First-principles data

α-B, O$_{\mathrm{B}}$ center (7-fold site), substituted fraction x = 1/48 by DD-r2SCANH => calculated widest gap near the Fermi level 0.813 eV, calculated gap between filled and empty levels 0.813 eV, net spin moment of the cell 0.996 μB, largest spin moment on one atom 0.217 μB; vs experimental value: undoped B (phase not stated): band gap = 1.55 eV (298 K)
HfS$_{4}$Sn [P3m1, No. 156], V$_{\mathrm{S}}^{0}$ center (site 4 of 8), 48-atom simulation cell by r2SCAN+D3(BJ) => calculated widest gap near the Fermi level 0.806 eV, calculated gap between filled and empty levels 0.806 eV
Al$_{2}$InN$_{3}$ [R3, No. 146], Si$_{\mathrm{Al}}$ center (site 2 of 2), substituted fraction x = 1/8 by r2SCAN+D3(BJ)-ATM => calculated widest gap near the Fermi level 2.106 eV, calculated gap between filled and empty levels 0.000 eV
CdHg2Se3 [Cc], Sb substituting for Cd, 16.7% Sb by r2SCAN+D3(BJ) => calculated widest gap near the Fermi level 0.329 eV, calculated gap between filled and empty levels 0.000 eV